DFT results

reaction Sc(Me-amd)* + H* → Sc* + HMe-amd* on Al/Sc-terminated Al3Sc(111), HMe-amd: N,N'-dimethylacetamidine, Me-amd: N,N'-dimethylacetamidinate by harmonic transition-state theory on RPBE//rev-vdW-DF2 (remark: the saddle is only one stage's, and another may be higher; the barrier may be too low, as DFT didn't follow the whole path; DFT didn't follow the whole path) -> log10 of the forward rate coefficient in s⁻¹ per surface site at 200 °C, for unit coverages of the reactants -16.7, log10 of the forward rate coefficient in s⁻¹ per surface site at 300 °C, for unit coverages of the reactants -11.8, log10 of the forward rate coefficient in s⁻¹ per surface site at 400 °C, for unit coverages of the reactants -8.4, log10 of the reverse reaction rate per site in s⁻¹ at unit coverages and 300 °C 10.3
Mo3Si (Pm-3n), H_i diffusion by RPBE on rescaled r²SCAN geometries (remark: not checked against measurements) -> E_m (3D diffusion, without ZPE) 0.33 eV, 3D diffusion barrier with r2SCAN zero-point correction 0.26 eV
Ge–H bond rupture by F⁻(aq) in the Ge model cluster Ge(GeH3)F2–H, extra explicit waters: 3, etchant: 1 M, mechanism: associative, path: alternative to the lowest found by PBE0-D3(BJ)/SMD//B3LYP-D4 (remark: this method missed its lab check; rough, as a constrained structure stands in for a saddle; ωB97M-V's barriers for Ge and SiGe are far above those from measured etch rates) -> overall free-energy barrier ΔG‡ (25 °C, largest climb from the reactants or any earlier minimum) 136.5 kJ/mol
orthorhombic GeSe, Ru substituting for Ge (Ru_Ge), atoms exchanged with reservoirs of the pure elements by HSE06 (remark: a hybrid suits this metal reservoir poorly; not checked against measurements) -> formation energy for E_F in the middle of the band gap 0.45 eV, energetically most favorable charge state, Fermi level halfway between VBM and CBM 0.00 e, formation energy (charge 0, Fermi level at VBM) 0.45 eV, formation energy (charge -1, Fermi level at VBM) 1.45 eV, formation energy (charge -2, Fermi level at VBM) 2.56 eV
the reaction CHCHC(O)CHCHC* → CCHCHC(O)CHC* + H* on Mo(110) by RPBE//rev-vdW-DF2 -> reaction barrier measured from the adsorbed reactant 0.78 eV
SiHCH3* dissociation to CH3* + SiH* on Si-terminated TiSi2 (C54) (111) by harmonic transition-state theory on RPBE//rev-vdW-DF2 -> 200 °C forward rate constant, log10(k/s⁻¹) -4.0, 300 °C forward rate constant, log10(k/s⁻¹) -1.2, 400 °C forward rate constant, log10(k/s⁻¹) 0.7, log10 of the reverse reaction rate per site in s⁻¹ at unit coverages and 300 °C 3.8
the reaction Mo(NH2)Cl4* + H* → Mo(NH2)Cl3* + HCl* on Mo/N-terminated β-Mo2N(001) by harmonic transition-state theory on r²SCAN+rVV10//rev-vdW-DF2 (remark: the same calculation in rev-vdW-DF2 missed its lab check on barriers; may include the slab's own magnetism; only an estimate, as no saddle converged) -> log10 of the forward rate coefficient in s⁻¹ per surface site at 200 °C, for unit coverages of the reactants -7.3, log10 of the forward rate coefficient in s⁻¹ per surface site at 300 °C, for unit coverages of the reactants -3.6, log10 of the forward rate coefficient in s⁻¹ per surface site at 400 °C, for unit coverages of the reactants -1.0, log10 of the reverse reaction rate per site in s⁻¹ at unit coverages and 300 °C 7.0
fourth transition state in the aqueous cleavage of the Si-N bond of Si(NH2)3-NH2 (a cluster model of silicon nitride) by HF with H3PO4, 3 further explicit waters, etchant at 1 mol/L, its parts already together, associative path; at this point: Si-N breaks by ωB97M-V/SMD//B3LYP-D4 -> Wiberg bond index of the Si–N bond to the leaving group 0.09, IAO atomic charge at the Si centre 1.84 e, net atomic charge of the leaving N from IAO population analysis -0.85 e
gas-phase reaction HfCl4 + SiH(NH2)3 → HfHCl3 + SiCl(NH2)3, second reactant: a molecular model of a hydride on nitride; surface modeled: silicon nitride by transition-state theory with Eckart tunneling on ωB97M-V//ωB97X-D3(BJ) (remark: not checked against measurements; in ωB97M-V at 300 °C it's limited by the products' separation, so only an upper bound; the pair has a much lower bound form, so the molecule may stay on the site instead; another of the model's groups binds in the highest saddle, which may lie too low; a lower saddle may exist; overstated, as the saddle lies below the reactants; the pair may be trapped as a complex) -> log10 k_HPL at 100 °C (k in cm³/molecule/s) -19.7, log10 k_HPL at 200 °C (k in cm³/molecule/s) -17.4, log10 k_HPL at 300 °C (k in cm³/molecule/s) -15.9, log10 k_HPL at 400 °C (k in cm³/molecule/s) -15.5
HN(CH3)2 on the (111) surface of copper by rev-vdW-DF2 (remark: this method missed its lab check) -> E_ad (negative = bound) -0.87 eV, formation energy relative to CH4(g), NH3(g) and H2(g) 1.02 eV
fluorinated anatase TiO2(101) carrying 10.3 F/nm², reaction Ti(acac)4* → Ti vacancy + Ti(acac)4(g) at a top Ti atom (originally bonded to 4 O and 2 F), surface area of 1.16 nm² per cell by RPBE//r²SCAN+rVV10 (remark: not checked against measurements; crowded by its periodic images) -> E_des(etch product) -0.54 eV
Ni3Si (Pm-3m), B trapped at a vacancy of Ni, B next to 8 Ni and 4 Si, including the vacancy's formation, B taken from B2H6 with release of H2, removed Ni referred to the pure element by r²SCAN+rVV10 on rescaled r²SCAN geometries (remark: not checked against measurements) -> dissolution energy neglecting zero-point vibrations 1.07 eV, heat of solution with the ZPE correction calculated in r2SCAN 0.67 eV
amorphous HfO2 with 6.7 OH per nm², then modified (OH replaced by Cl: 0.8 per nm²), recoil ejection of Cl from the surface, topmost Cl, bonded to 1 surface Hf atom, initial velocity along the outward normal, 1.19 nm² supercell, T = 0 K by PBEsol on r²SCAN geometries (remark: not checked against measurements; a learned potential made the glass) -> unrelaxed binding energy of Cl (cost of removal as a neutral atom, all atoms fixed) 5.89 eV
beta-Si3N4, B–C complex (B_Si–C_Si), charge 0, C1 symmetry, local vibrational mode: the highest of 5, mainly a stretch of N-C by r2SCAN -> kinetic energy distribution (KED) fraction for the C atom in the defect 0.60, mode kinetic energy fraction on N at 1.34 Å from the defect's C 0.31, tilt of the defect C atom's oscillation direction away from the c-axis 85 degrees
NH* → H* + N* on Ru(10-11) by harmonic transition-state theory on r²SCAN+rVV10//rev-vdW-DF2 (remark: the same calculation in rev-vdW-DF2 missed its lab check on barriers) -> 200 °C forward rate constant, log10(k/s⁻¹) 1.2, 300 °C forward rate constant, log10(k/s⁻¹) 3.3, 400 °C forward rate constant, log10(k/s⁻¹) 4.8, log10 of the reverse reaction rate per site in s⁻¹ at unit coverages and 300 °C 1.2
GaN(0001) with 75% of the surface Ga atoms terminated by OH and 25% by H2O, after replacement of 5.7 OH/nm² with F, reaction OH(surface) + HF(g) → F(surface) + H2O(g), surface area of 1.05 nm² per cell by HSE06//r²SCAN+rVV10 (remark: not checked against measurements; the polar slab has an unscreened field; the starting surface has a lower form) -> coverage-averaged reaction energy, 0 → this coverage -0.31 eV, coverage-averaged reaction energy, 2.9 nm⁻² → this coverage -0.25 eV
alpha-Al2O3 (R-3c), Ni on Al's site, charge +1 by r2SCAN (remark: such values missed their lab check) -> initial-state O 1s core-level binding energy shift relative to the pristine crystal, averaged over 3 atoms at 1.9 Å from the defect center (lower value of 2 inequivalent site types at that distance) 1.22 eV, mean O 1s BE shift vs. defect-free bulk in the initial-state approximation (3 atoms 1.9 Å from the defect centre, higher-valued of 2 groups at this distance) 1.52 eV, initial-state contribution to the O 1s XPS binding-energy shift from the pristine crystal, averaged over 3 atoms 3.2 Å from the defect centre 0.37 eV
O vacancy in amorphous In–Zn–O with a cation ratio In:Zn of 1:5, electron chemical potential at the CBM, ½O2 as the reservoir by r2SCAN (remark: a learned potential made the glass; not checked against measurements) -> root-mean-square deviation of the formation energy from its site average, charge +2 0.61 eV
O on N's site in a stack of amorphous Ta2O5 between TiN(001) electrodes with 5.2 more O per nm², in the electrode's outer plane at interface 1, at a site bonded to 5 Ti, 8.6×10¹³ per cm² by HSE06 (remark: one site in one model; not checked against measurements) -> formation energy at the metal gate Fermi level, chemical potentials from O2 and N2 molecules -2.54 eV
amorphous indium gallium zinc oxide with an atomic ratio of In:Ga:Zn = 4:1:1, In atom (bonded to 6 O at 2.05 to 2.63 Å), defect-free, melt-quenched sample 2 by r2SCAN (remark: such values missed their lab check, which had only other elements; a learned potential made the glass) -> ¹¹⁵In quadrupole coupling C_Q (eQV_zz/h) 367 MHz, η_Q 0.48
cubic Laves phase Al2Y by RPBE (remark: not checked against measurements) -> product of bulk resistivity and electron mean free path, ρ₀λ, for constant mean free path 17.3 ×10⁻¹⁶ Ω m²
a (001) superlattice of rutile TiO2 and SiO2, 7 and 1 cation planes in turn, stress-free, space group C2/m, the ideal rutile cell's axes a ≤ b by LDA (remark: the same calculation in r2SCAN+rVV10 missed its lab check; undoped rutile TiO2 comes out much too soft) -> soft-mode frequency ω_s in the a direction 90 cm-1, soft-mode frequency (E ∥ b) 90 cm-1, frequency of the soft mode polarized along c 124 cm-1, soft-mode fraction of the ionic dielectric constant along a 0.13, fractional soft-mode contribution to ε_ion along b 0.13, Δε_soft/ε_ion along c 0.50
Si dangling bond with two Si back bonds and one O back bond near the Si(001)/Al2O3 interface after H addition, 0.6 Å from the bottom Al2O3/Si(001) interface (interface 2), on the Si side by HSE06 (remark: one site in one model; a lower structure may be missing; this method missed its lab check) -> hydrogen binding energy at ε_F = ε_VBM(Si), taking interstitial H at a depth of 7.9 Å in Si as the reference (positive when binding is favourable) 1.81 eV, E_bind w.r.t. interstitial H lying 7.9 Å into the Si (mid-gap Fermi energy in Si, positive for exothermic binding) 2.62 eV, hydrogen binding energy relative to its interstitial position 7.9 Å into the silicon (Fermi energy at the conduction-band minimum of Si, positive if favourable) 1.93 eV
Al_5/TiN(100) (clean surface), putative global minimum, unreacted with the surface by RPBE (remark: the same calculation in r2SCAN+rVV10 missed its lab check; a larger cell may hold a lower, longer shape) -> average adatom–adatom binding energy per atom of the cluster, isolated-adatom reference (positive = attractive) 0.57 eV, ΔE for detaching one adatom to infinite separation on the surface 0.46 eV, formation energy per metal atom (reference: bulk metal) 0.49 eV, per-atom atomization energy of the supported cluster, to free atoms and the bare surface 2.67 eV, binding energy relative to separate adsorbed clusters of 3 and 2 atoms (positive if bound) 0.72 eV
Dy2O3 (Ia-3), interstitial As, with the pure elements as reservoirs by r²SCAN with HSE06 band edges (remark: a lower state may be missing; an unsure finite-size correction; the guest's 4f shell is frozen; not checked against measurements) -> formation energy for E_F in the middle of the band gap 4.17 eV, energetically most favorable charge state, Fermi level halfway between VBM and CBM 3 e
formation of [WO2F4]²⁻ from [WO2F3(OH)]²⁻ and HF in aqueous solution with release of H2O by r²SCAN-D4/SMD//B3LYP-D4 with 12 explicit outer waters (remark: not checked against measurements, and ωB97M-V/SMD's mean absolute error on binding constants is 1.8 log units) -> common logarithm of the reaction equilibrium constant at 25 °C 3.9
amorphous indium gallium zinc oxide with an atomic ratio of In:Ga:Zn = 2:3:1, metal with a share of the trapped electrons at an O vacancy holding one H (charge -1; with two electrons trapped on metals) by LAK ΔSCF on r²SCAN geometries (remark: not checked against measurements; a learned potential made the glass; most sites may ionize in a larger cell; some sites include a lasting rearrangement of the glass; most sites are probably less stable than at charge +1) -> 1σ spread of the In 3d core-level binding-energy shift over 5 sites where that atom is In 0.37 eV
gaseous tetrakis(trifluorophosphine)platinum (Pt(PF3)4), P atom (bonded to 3 F and Pt; one of 4 alike), gas phase, single molecule by r²SCAN on r²SCAN+rVV10 geometries -> ground-state Bader charge of P 2.54 e, final-state Bader charge of P, including the core-hole charge 2.33 e
wurtzite Al0.67Sc0.33N with In on 4.17% of the cation sites, stress-free, one quasi-random Al30Sc16In2N48 cell, uniform polarization reversal through the layered hexagonal structure by LDA (remark: the same calculation in r2SCAN+rVV10 missed its lab check; real films switch at far lower fields) -> intrinsic coercive field from the maximum slope of the switching path, forward 9.2 MV/cm, E_c,int from the path's maximum slope, backward direction 9.6 MV/cm
Ir(111)-(2×2)-O (θ = 1/4, fcc sites), surface Ir atom (bonded to 9 Ir, and to Br of the adsorbate; 1.2 Å below the adsorbate-free surface's top heavy atom) beside intact adsorbed Br2, coverage = 0.98/nm2 by r²SCAN ΔSCF on r²SCAN+rVV10 geometries (remark: at best metastable, as a reacted form is lower) -> iridium 4f7/2 electron binding energy below the Fermi level after calibration against a single experimental peak 60.48 eV, Ir 4f7/2 BE shift from the substrate signal -0.33 eV, Ir 4f7/2 core-level shift excluding final-state screening, relative to the same line of the substrate -0.39 eV, final-state relaxation term in BE(Ir 4f7/2) − BE(substrate Ir 4f7/2) 0.06 eV
amorphous InGaZnO4 (cooled at 3 K/ps), In atom (with a share of the trapped electrons; neighbours O at 2.16, 2.22, 2.24, 2.27 and 2.36 Å; nearest metal Ga at 2.76 Å; 4.39 Å from the defect) at interstitial H (charge -1; as a hydroxyl; nearest metals Zn at 2.3 Å, Zn at 2.5 Å, In at 2.6 Å, In at 2.6 Å and Ga at 3.0 Å) by r2SCAN (remark: not checked against measurements; a learned potential made the glass; it may ionize in a larger cell; metals trap two of the electrons, and in HSE06 such forms are almost never as stable as charge +1; without the cell's charged background, about 0.2 eV higher per unit of positive charge; with the core hole its sign may differ) -> initial-state indium 1s core-electron binding energy minus its mean value in the film without defects -0.41 eV, initial-state In 1s core-level binding energy shift relative to the same atom in the defect-free structure -0.01 eV
gas-phase dissociative ionization e⁻ + ScMe2(OH) → ScMe(OH)⁺ + CH3 + 2 e⁻ by r²SCAN-D4//ωB97X-D3(BJ) (remark: not checked against measurements) -> thermodynamic threshold (T = 0 K) 8.63 eV